DFT results

low-density a-InGaZnO4 model with ρ = 5.24 g·cm⁻³, H atom (neighbours Ga at 1.65 Å (which has 3 O), Ga at 1.84 Å (3 O); nearest O at 2.72 and 2.81 Å) at an O vacancy holding one H (charge +1; as H on metal; the missing O was bonded to 2 Ga and 1 Zn; nearest metals Ga at 1.7 Å, Ga at 1.8 Å, Zn at 3.4 Å, Ga at 3.9 Å and In at 3.9 Å)
functional: LAK on r2SCAN geometries
remark: such values missed their lab check, which had only other elements; a learned potential made the glass
²H C_Q: 0.086 MHz
electric-field-gradient (EFG) asymmetry η: 0.09